Within r2SCAN+rVV10, the ligand transfer O* + CF4 → O-CF3* + F*, which hands F to a top In atom (originally bonded to 5 O) on bare bixbyite In2O3(111) (1.78 nm² cell) (remark: not checked against measurements; the ligand ends on another atom) is found to have an intrinsic barrier from the adsorbed state of 2.41 eV, a saddle-point energy relative to the separated reactants of 2.04 eV, a reverse activation barrier, E$_{a}$,rev of 4.05 eV and a max_(i<j) (E$_{j}$ − E$_{i}$) along the reaction path of 2.41 eV.

Within HSE06-D3(BJ)//r2SCAN+rVV10, the reaction O-WCl4* + ZnEt2 → O-WEtCl3* + ZnEtCl (ligand swap with a co-reactant; following O-H* + WCl5 → O-WCl4* + HCl; the grafted W is bonded to one O and one OH of the surface) on α-cristobalite SiO2(101) with 4.9 single silanols per nm² (1.63 nm² cell) (remark: not checked against measurements) is found to have a forward reaction barrier from the adsorbed state of 0.14 eV, a ΔE$_{TS}$ with reactants at infinite separation as reference of -0.68 eV, an activation energy of the reverse reaction starting from the adsorbed products of 0.98 eV and an energetic span of the reaction path, desorption included (largest rise from any state to a later one) of 0.82 eV.

Within r2SCAN+rVV10, the reaction O-H* + InMe3 → O-InMe2* + CH4 (first ligand exchange) on amorphous Al$_{2}$O$_{3}$ with an areal OH density of 7.2 groups/nm² (surface supercell of 1.11 nm²) (remark: this method missed its lab check on barriers; one patch of a glass that a learned potential made) is found to have a forward reaction barrier from the adsorbed state of 0.52 eV, a ΔE$_{TS}$ with reactants at infinite separation as reference of -0.79 eV and an activation energy of the reverse reaction starting from the adsorbed products of 1.79 eV.

The reaction Si2H5* → SiH2* + SiH3* (decomposition of an adsorbed fragment; the group's SiH3 moves to a surface Ge atom that is three or more bonds from its site, and its Si atom bonds to a surface Ge atom that is two bonds from its site) at the two atoms of one dimer (Ge-Si2H5 and Ge-H) on otherwise bare Ge(001)-(2×1) (surface supercell of 2.56 nm²) was studied in HSE06-D3(BJ)//r2SCAN+rVV10 (remark: r2SCAN+rVV10 missed its lab check on barriers; a higher saddle may lie on the way; a lower path may exist; a state with two lone dangling bonds may have a lower, spin-polarized form; other bonds change too; the reference surface relaxed to a lower form), where its E$_{a}$ equals 2.36 eV and its barrier for the reverse reaction equals 2.03 eV.

Within r2SCAN+rVV10, the reaction NH3 → NH2* + H* (dissociative adsorption) on bare monoclinic-phase HfO$_{2}$($\bar{1}$11) (simulation cell of area 1.31 nm²) (remark: this method missed its lab check on barriers) is found to have a barrier height ΔE‡ referenced to the adsorbed reactant state of 0.66 eV, a saddle-point energy relative to the reactant asymptote of -0.79 eV and an activation energy of the backward reaction of 0.01 eV.

The etch step Br2(g) → Br (on 1 N and 1 Si) + Br (on 1 Si) (Br2 breaking its Br-Br bond) on β-Si$_{3}$N$_{4}$(0001) surface without terminating groups (in-plane cell area of 1.50 nm²) was studied in rev-vdW-DF2//r2SCAN+rVV10 (remark: not checked against measurements; a lower path may exist; the surface is metastable, as it has a lower form), where its ΔE‡ relative to the adsorbed reactants equals 0.55 eV, its saddle-point energy relative to the separated-reactant asymptote equals -0.91 eV and its reverse activation barrier equals 0.81 eV.

The reaction Ga(C2H5)3(g) → Ga(C2H5)2* + C2H5* (dissociative adsorption; Ga(C2H5)2 goes to the N atom and C2H5 to the Al atom) at two top atoms that face each other across a trough (bare Al and bare N) on clean (10$\bar{1}$0)-oriented AlN surface (surface supercell of 1.23 nm²) was studied in rev-vdW-DF2//r2SCAN+rVV10 (remark: r2SCAN+rVV10 missed its lab check on barriers; a higher saddle may lie on the way), where its forward reaction barrier from the adsorbed state equals 0.42 eV, its ΔE$_{TS}$ with reactants at infinite separation as reference equals -1.80 eV and its barrier for the reverse reaction equals 0.31 eV.

Within ωB97M-V//r2SCAN+rVV10, the etch step *Zn + *SH + HCl(g) + H2O(g) → *Zn-Cl + H2O(g) + H2S(g) (HCl turning SH into H2S, with H2O as the proton's relay) on H$_{2}$S-covered zinc-blende ZnS(110) (one H$_{2}$S per top Zn), a third of them dissociated into SH and H (cell area 1.22 nm²) (remark: not checked against measurements; the reference surface relaxed to a lower form) is found to have an intrinsic barrier from the adsorbed state of 0.50 eV, a saddle-point energy relative to the separated reactants of -0.30 eV and an E$_{TS}$ − E$_{intermediate}$ for the reverse step of 0.20 eV.

The reaction Si-H* + TaF5 → Si-TaF4* + HF (ligand exchange on a hydrogen-ended surface) on Si(100)-(2×1):H (one H per dimer atom) (simulation cell of area 1.18 nm²) was studied in HSE06-D3(BJ)//r2SCAN+rVV10 (remark: not checked against measurements), where its barrier height ΔE‡ referenced to the adsorbed reactant state equals 1.68 eV, its saddle-point energy relative to the reactant asymptote equals 1.03 eV, its E$_{a}$,rev (from adsorbed products) equals 0.38 eV and its overall barrier for reaction and desorption, taken as the largest uphill energy difference from any earlier to any later state equals 1.68 eV.

The etch step (*C)2(*CH)CH + HF(g) → (*C)2(*CH)CF + H2(g) (HF replacing H) on diamond(100)-(2×1), with one H on each dimer atom (1.01 nm² cell) was studied in HSE06-D3(BJ)//r2SCAN+rVV10 with a ωB97M-V cluster correction (remark: r2SCAN+rVV10 missed its lab check on barriers), where its ΔE‡ relative to the adsorbed reactants equals 4.25 eV, its saddle-point energy relative to the separated-reactant asymptote equals 4.11 eV, its reverse barrier height measured from the adsorbed product state equals 3.42 eV and its overall reaction barrier, taken as the greatest climb from any state to a later one on the energy profile including desorption equals 4.25 eV.

Within rev-vdW-DF2//r2SCAN+rVV10, the ligand transfer F* + SOCl2 → Cl* + SOFCl, which hands Cl to a top Hf atom (originally bonded to 6 F) on amorphous form of HfF$_{4}$ (cell area 1.39 nm²) (remark: r2SCAN+rVV10 missed its lab check on barriers; a lower path may exist; one site of one small amorphous model; the barrier may be largely the molecule's release from another site) is found to have an intrinsic barrier from the adsorbed state of 0.77 eV, a saddle-point energy relative to the separated reactants of 0.00 eV, an E$_{a}$,rev (from the adsorbed products) of 0.11 eV and an effective barrier including desorption, defined as the largest rise from any state to a later state of 1.01 eV.

Within rev-vdW-DF2//r2SCAN+rVV10, the reaction Bi (second layer) + Si (top layer) → Bi (top layer) + Si (second layer) (direct exchange between the top two layers; the two bonded atoms swap places directly, with no adatom or vacancy to help) on clean Si(001)-2×1 with +1.5% in-plane biaxial strain (surface supercell of 2.44 nm²) (remark: not checked against measurements; a bare dimer is flat rather than buckled in some state; on this stretched face a flat dimer may be lower) is found to have a transition-state energy relative to an intermediate of 0.81 eV and a barrier for the reverse reaction of 1.79 eV.

The reaction H* + H* → H2(g) (recombinative desorption) at two bonded surface atoms (In-H and As-H) on otherwise clean InAs(110) surface (surface supercell of 1.57 nm²) was studied in HSE06-D3(BJ)//r2SCAN+rVV10 (remark: r2SCAN+rVV10 missed its lab check on barriers), where its E$_{a}$ equals 1.43 eV and its activation energy of the reverse reaction starting from the adsorbed products equals 1.55 eV.

Within r2SCAN on r2SCAN+rVV10 geometries, the reaction Ge-S + NH3 → Ge-NH2 + H-S of one molecule with one Ge-S bond in vitreous GeS$_{2}$ (single typical site: bond length 2.22 Å, Ge under attack with 4 S neighbors, departing S with 2 Ge neighbors and a bond angle of 100°) (remark: barely checked against measurements; a learned potential made the glass; other bonds change too; probably about 0.2 eV too low, to judge by coupled cluster on molecules; the highest of 2 saddles; includes the molecule's move from another atom, where it may react more easily) is found to have a ΔE‡ relative to the molecule's lowest minimum beside the bond of 1.23 eV.

Within r2SCAN+rVV10, the reaction W-O + HF → W-F + H-O of one molecule with one W-O bond in amorphous WO3 (at the bond with the lowest transition state found) (remark: barely checked against measurements; a learned potential made the glass; its cells are open ones, with large voids; probably about 0.2 eV too low, to judge by coupled cluster on molecules; the search is unsure in glasses with a metal; the molecule may have easier ways to react; the attacked bond doesn't fully break; a higher saddle may lie on the way) is found to have a ΔE‡ relative to the molecule's lowest minimum beside the bond of 0.06 eV.

The reaction Se-Se + HBr → Se-Br + H-Se of one molecule with one Se-Se bond in amorphous GeSe2 (at one 2.34 Å bond picked for a low transition state and for a low product, with the attacked Se bonded to 1 Se and 1 Ge, and the leaving Se to 1 Se and 1 Ge at an angle of 101° to the bond) was studied in PBE0-D3(BJ) on r2SCAN+rVV10 geometries (remark: barely checked against measurements; a learned potential made the glass; other bonds change too; probably about 0.2 eV too low, to judge by coupled cluster on molecules; the highest of 2 saddles), where its ΔE‡ relative to the molecule's lowest minimum beside the bond equals 1.25 eV.

Within r2SCAN+rVV10, the etch step (*NH)(*O)SiF2 + HF(g) + H2O(g) → (*NH)SiF3 + *OH + H2O(g) (HF breaking the Si-O back bond, with H2O as the proton's relay; once the site has reacted with 1 HF) on amorphous Si2N2O with 1.7 NH2, 3.4 OH and 3.4 NH per nm² (at the Si that starts bonded to F at 1.58, F at 1.60, O at 1.62 and N at 1.68 Å, whose 1.62 Å bond breaks, 1.18 nm² cell) (remark: this method missed its lab check on barriers; a higher saddle may lie on the way; a lower path may exist; its edge-sharing tetrahedra may be unusually reactive; one patch of a glass that a learned potential made; one site of one small amorphous model; the saddle covers only a later part of the step; the surface is metastable, as it has a lower form) is found to have a ΔE‡ relative to the adsorbed reactants of 3.02 eV and a saddle-point energy relative to the separated-reactant asymptote of 1.30 eV.

The reaction ZnEt* → Zn* + Et* (further dissociation; following ZnEt2 → ZnEt* + Et*; the grafted Zn is bonded to three Cu of the surface) on bare Cu(111) surface (surface supercell of 0.88 nm²) was studied in RPBE//r2SCAN+rVV10 (remark: not checked against measurements; other bonds change too), where its E$_{a}$ equals 1.33 eV and its barrier for the reverse reaction equals 0.22 eV.

The reaction Br* + H* → HBr(g) (recombinative desorption) at two neighbouring rebonded atoms at a step's foot (Si-Br and Ge-H) on otherwise H-covered Si(001)-2×1 with rebonded SB steps (4.73 nm² cell) was studied in r2SCAN+rVV10 (remark: this method missed its lab check on barriers; a lower path may exist; no saddle was found), where its E$_{a}$ equals 2.92 eV.

Within RPBE//r2SCAN+rVV10, the ligand transfer F* + HBr → Br* + HF, which hands Br to a top Sn atom (originally bonded to 5 O and 1 F) on SnO$_{2}$(110) (rutile, fluorinated, F coverage 9.3 nm⁻²) (cell area 1.29 nm²) (remark: r2SCAN+rVV10 missed its lab check on barriers; sensitive to the slab's thickness) is found to have an intrinsic barrier from the adsorbed state of 1.09 eV, a saddle-point energy relative to the separated reactants of 1.10 eV and an E$_{a}$,rev (from the adsorbed products) of 1.25 eV.

The reaction Zn-O + H2 → Zn-H + H-O of one molecule with one Zn-O bond in vitreous InGaZnO$_{4}$ (at one 1.99 Å bond picked for a low product, with the attacked Zn bonded to 4 O, and the leaving O to 1 Ga, 1 Zn and 1 In at angles of 100° and 116° to the bond) was studied in rev-vdW-DF2 on r2SCAN+rVV10 geometries (remark: barely checked against measurements; a learned potential made the glass; other bonds change too; probably about 0.2 eV too low, to judge by coupled cluster on molecules; the search is unsure in glasses with a metal; reducing the cations instead may be far more favourable), where its ΔE‡ relative to the molecule's lowest minimum beside the bond equals 0.44 eV.

Within rev-vdW-DF2//r2SCAN+rVV10, the reaction Si-H* + WF6 → Si-WF5* + HF (ligand exchange on a hydrogen-ended surface) on 4H-SiC(0001) with one hydrogen atom on every top Si atom (simulation cell of area 0.98 nm²) (remark: not checked against measurements; a lower path may exist; on the hexagonally stacked one of this polytype's two terraces) is found to have a barrier height ΔE‡ referenced to the adsorbed reactant state of 2.99 eV, a saddle-point energy relative to the reactant asymptote of 2.79 eV, an E$_{a}$,rev (from adsorbed products) of 0.42 eV and an overall barrier for reaction and desorption, taken as the largest uphill energy difference from any earlier to any later state of 2.99 eV.

Within HSE06-D3(BJ)//r2SCAN+rVV10, the etch step HBr(g) → Br (on 1 Ti) + H (on 1 O), with the surface's Ti-F formed (HBr splitting its H-Br bond, starting over Ti and O) on fluorinated anatase TiO2(001), with 4.7 terminal F per nm² (1.28 nm² cell) (remark: not checked against measurements; a higher saddle may lie on the way; the saddle covers only a later part of the step) is found to have an intrinsic barrier from the adsorbed state of 0.38 eV, a saddle-point energy relative to the separated reactants of 0.01 eV and a max_(i<j) (E$_{j}$ − E$_{i}$) along the reaction path of 0.38 eV.

The reaction As (adatom) + P (top layer) → As (top layer) + P (adatom) (an adatom's exchange into the top layer) on clean (110)-oriented InP surface (surface supercell of 1.47 nm²) was studied in r2SCAN+rVV10 (remark: not checked against measurements), where its E$_{a}$ equals 0.68 eV and its barrier for the reverse reaction equals 0.55 eV.

The reaction Al-O + NH3 → Al-NH2 + H-O of one molecule with one Al-O bond in vitreous LaAlO$_{3}$ (attack at Al with 4 O nearest neighbors, breaking a typical 1.79 Å bond to O, which has 2 Al and 1 La neighbors and bond angles of 93° and 126° with that bond) was studied in PBE0-D3(BJ) on r2SCAN+rVV10 geometries (remark: barely checked against measurements; a learned potential made the glass; other bonds change too; probably about 0.2 eV too low, to judge by coupled cluster on molecules; the search is unsure in glasses with a metal; includes the molecule's move from another atom, where it may react more easily; the attacked bond doesn't fully break), where its ΔE‡ relative to the molecule's lowest minimum beside the bond equals 1.10 eV.

The reaction H2 → H* + H* (dissociative adsorption) on GaN(10$\bar{1}$0) clean surface (surface supercell of 0.99 nm²) was studied in RPBE//r2SCAN+rVV10 (remark: r2SCAN+rVV10 missed its lab check on barriers), where its forward reaction barrier from the adsorbed state equals 0.16 eV, its ΔE$_{TS}$ with reactants at infinite separation as reference equals 0.19 eV, its barrier for the reverse reaction equals 1.33 eV and its ΔE‡_overall, largest rise from any state to a subsequent one equals 0.19 eV.

Within rev-vdW-DF2//r2SCAN+rVV10, the reaction Ga (adatom) + Si (top layer) → Ga (top layer) + Si (adatom) (an adatom's exchange into the top layer) on clean Si(001)-2×1 with +1.5% in-plane biaxial strain (surface supercell of 2.44 nm²) (remark: not checked against measurements; a bare dimer is flat rather than buckled in some state; its electronic state is in doubt; on this stretched face a flat dimer may be lower) is found to have an activation energy (largest minimum-to-saddle rise) of 1.35 eV and an E$_{a}$,rev (largest minimum-to-saddle rise) of 0.82 eV.

Within rev-vdW-DF2//r2SCAN+rVV10, the ligand transfer F* + TiCl4 → Cl* + TiFCl3, which hands Cl to a top Ga atom (originally bonded to 5 F) on amorphous form of GaF$_{3}$ (cell area 1.39 nm²) (remark: r2SCAN+rVV10 missed its lab check on barriers; a higher saddle may lie on the way; a ligand has nearly transferred in the adsorbed state; a lower path may exist; one site of one small amorphous model; the barrier may be largely the molecule's release from another site; the saddle may be that of another motion) is found to have an intrinsic barrier from the adsorbed state of 0.16 eV.

Within r2SCAN+rVV10, the reaction Si-Si + CH3OH → Si-OCH3 + H-Si of one molecule with one Si-Si bond in hydrogenated amorphous Si network (H$_{12}$Si$_{108}$) in which 10% of the atoms are H (attack on Si bonded to 4 Si at one representative 2.38 Å bond, displacing Si bonded to 4 Si at 96°, 110° and 131° to the breaking bond) (remark: barely checked against measurements; a learned potential made the glass; other bonds change too; probably about 0.2 eV too low, to judge by coupled cluster on molecules; the highest of 2 saddles) is found to have a ΔE‡ relative to the molecule's lowest minimum beside the bond of 2.97 eV.

The reaction As(CH3)3(g) → As(CH3)2* + CH3* (dissociative adsorption; As(CH3)2 goes to the Sb atom and CH3 to the Ga atom) at two bonded surface atoms (bare Ga and bare Sb) on clean (110)-oriented GaSb surface (surface supercell of 1.58 nm²) was studied in rev-vdW-DF2//r2SCAN+rVV10 (remark: r2SCAN+rVV10 missed its lab check on barriers; a lower path may exist; one fragment hasn't reached its own site), where its forward reaction barrier from the adsorbed state equals 2.06 eV and its ΔE$_{TS}$ with reactants at infinite separation as reference equals 1.19 eV.

The etch step *NH2 + *NH → *N + NH3(g) (NH3 forming from NH2 and a neighbouring NH; once the site has reacted with 3 HF) on bare ZrN(100) (1.36 nm² cell) was studied in RPBE//r2SCAN+rVV10 (remark: not checked against measurements; a higher saddle may lie on the way; its electronic state is in doubt; the initial surface may have a lower form; the saddle covers only a later part of the step), where its E$_{a}$ equals 0.64 eV.

Within RPBE//r2SCAN+rVV10, the ligand transfer O* + SOCl2 → O-SOCl* + Cl*, which hands Cl to a top La atom (originally bonded to 6 O) on clean (0001)-oriented surface of La$_{2}$O$_{3}$ in the hexagonal phase (cell area 1.20 nm²) (remark: not checked against measurements; a lower path may exist) is found to have an intrinsic barrier from the adsorbed state of 0.11 eV, a saddle-point energy relative to the separated reactants of 0.15 eV, a reverse activation barrier, E$_{a}$,rev of 1.27 eV and a max_(i<j) (E$_{j}$ − E$_{i}$) along the reaction path of 0.15 eV.